Computed values

Calculations on carbon interstitial impurity at the Σ75 asymmetric boundary in bcc molybdenum ((3 -4 0)/(2 -11 10), 52.2° misorientation) (number 1 of 140 candidate sites, most stable first, ranked by a machine-learned force field, solute areal density 0.67 nm⁻²) with r2SCAN yield a shortest C-Mo contact of 2.13 Å, a net atomic charge of the C solute from Bader analysis of -1.50 e and a V_Voronoi(C solute) of 10.7 Å³. Calculations on polar orthorhombic (Pca21) Hf0.5Zr0.5O2 with In on 6.25% of the cation sites and Ta on 6.25% of the cation sites (zero pressure, one Hf14Zr14In2Ta2O64 SQS) with r2SCAN+rVV10 yield a mass per unit volume of 8.367 g/cm^3 and an effective polar-mode frequency of 307 cm⁻¹. With ωB97X-D3(BJ), we obtain for gaseous IrHF (name: fluorohydridoiridium) (remark: a ground state's spin is unsure) a zero-point energy correction of 0.221 eV. With PBE0-D3(BJ), we obtain for the gas-phase reaction Al(C2H5)2(CH3O) → Al(C2H5)(CH3O) + C2H5 (remark: not checked against measurements) a ΔHr(T = 298 K) of 301.0 kJ mol⁻¹ and a ΔrS(298 K, 1 bar) of 191 J/(mol K). Calculations on Ni on the Si site at the Σ11 (113)[1-10] symmetric tilt grain boundary in fluorite CoSi2 (solute swapped for a Si atom 1.6 Å from the plane of the boundary, one per 0.94 nm² of boundary area) with r2SCAN (remark: not checked against measurements) yield a ΔE_seg from a substitutional site in bulk CoSi2 (negative = attractive) of -0.79 eV. Calculations on Ir-site Ru in IrO2 (#136) with PBEsol on r2SCAN geometries (remark: not checked against measurements) yield a defect formation energy of dissolved Ru, chemical potentials fixed by bulk Ru and bulk Ir of -0.80 eV. Calculations on CH3NCH2(a) → CH2NCH2(a) + H(a) on NiSi(111)-Ni/Si with RPBE//rev-vdW-DF2 yield a forward activation barrier from the adsorbed reactant of 1.10 eV and a transition-state level on the energy profile, with the gas-phase reactant as zero of -0.38 eV. Calculations on a-InGaZnO (In:Ga:Zn = 3:1:1) with one O atom replaced by N (O site, originally CN = 3 with r(O–In) = 2.09, 2.12, 2.15 Å) with r2SCAN (remark: a learned potential made the glass; not checked against measurements, and a related check on crystals missed; one site in one model) yield a ΔE_rxn of O vacancy filling (½N2 reference, charge +2 → -1, EF = EC, negative when favored) of 2.22 eV. Calculations on the band of the antisymmetric C-H stretch of CH3 bonded to N (the highest in wavenumber of 3 such; one mode per cell) at the reacting site after the step O-H* + Mo(NtBu)2(NMe2)2 → O-Mo(NtBu)2(NMe2)* + HNMe2 on hydroxylated α-cristobalite SiO2(101) (single silanols, 4.9 OH/nm²) (1.6 nm² surface cell) with PBEsol (remark: not checked against measurements; the product may have lower forms; rough, from few k-points) yield an in-plane infrared intensity Ix + Iy per cell of 4.6 km/mol. With LAK on r2SCAN geometries, we obtain for an O atom (neighbours Zn at 1.94 Å (which has 4 O), Zn at 2.05 Å (4 O), Zn at 2.07 Å (4 O), In at 2.30 Å (5 O); 2.68 Å from the defect) at an O vacancy (charge +1; the missing O was bonded to 2 In and 2 Zn; nearest metals Zn at 1.8 Å, Zn at 2.3 Å, In at 2.4 Å, In at 2.6 Å and Zn at 2.8 Å) in amorphous In-Zn oxide (In:Zn = 1:3) (remark: a learned potential made the glass; it may ionize in a larger cell; this form is never the stable one in HSE06) a spin-up minus spin-down s-electron count in the atomic PAW sphere of 0.008 electrons and a l = 1 projected spin population in the atom's PAW augmentation sphere of 0.034 electrons. With r2SCAN with HSE06 band edges, we obtain for Bi on Ga's site in wurtzite GaN (P63mc) (in the growth that favours it most, with chemical potentials relative to the elements of 0 eV for Bi and -0.27 eV for Ga) (remark: not checked against measurements) a formation energy in the +2 charge state with the Fermi level at the valence band maximum of 1.59 eV, a formation energy in the +1 charge state with the Fermi level at the valence band maximum of 2.82 eV, a formation energy in the 0 charge state with the Fermi level at the valence band maximum of 4.78 eV and a formation energy ΔEf with the Fermi level at the center of the bandgap of 4.43 eV. With r2SCAN-D4//ωB97X-D3(BJ), we obtain for the gas-phase reaction HfI4 + SiF(OH)(OSiH3)2 → Hf(OSiF(OSiH3)2)I3 + HI (second reactant: a molecular model of a silanol beside a fluoride; surface modeled: silica) (remark: not checked against measurements; another of the model's groups binds in the highest saddle, which may lie too low) an enthalpy of activation at 298 K (singlet pathway, from separated reactants) of -1.1 kJ mol⁻¹. Calculations on Zr(NMe2)4 adsorbed on bare rutile SnO2(110) (coverage 0.78 per nm², intact) with r2SCAN+rVV10 (remark: the gap nearly closes, so it's sensitive to the cell and method) yield a ΔEc,nl on adsorption (nonlocal dispersion term) of -1.24 eV. With r2SCAN-D4/SMD//B3LYP-D4, we obtain for the HF2⁻-induced cleavage in water of the Si-Cl bond of Si(OSiH3)2(OH)-Cl (a model cluster for SiO2 containing Cl residues) (reactants plus 3 explicit H2O, etchant conc. 1 M, direct non-adduct route) (remark: this method missed its lab check; the change with temperature is unreliable) a common logarithm of the transition-state theory (TST) rate per bond per second in 1 molar etchant at 80 °C of 6.1. With PBEsol, we obtain for polar o-Hf0.5Zr0.5O2 with 6.25% of the cations replaced by Y and 1.56% of the O sites left vacant as compensation (biaxially strained (0%) (111) film, single Hf15Zr15Y2O63 SQS, coherent polarization reversal by exchange of the polar and nonpolar spacer layers) (remark: the same calculation in r2SCAN+rVV10 missed its lab check; real films switch at far lower fields) a forward-switching intrinsic Ec, from the steepest gradient of the energy–polarization path of 10.5 MV/cm and a theoretical intrinsic coercivity from the steepest slope of the polarization-reversal path, backward of 8.1 MV/cm. With HSE06, we obtain for diffusion of the pair of substitutional Cr and a vacancy on Al sites along the (10-14) twin boundary in corundum Al2O3 (charge -3) (remark: not checked against measurements; no finite-size charge correction; the two grains differ in potential) a migration energy along [-12-10] of 2.49 eV, a migration energy along [-2021] of 2.34 eV and a migration barrier along the easiest direction, referenced to bulk of -0.63 eV.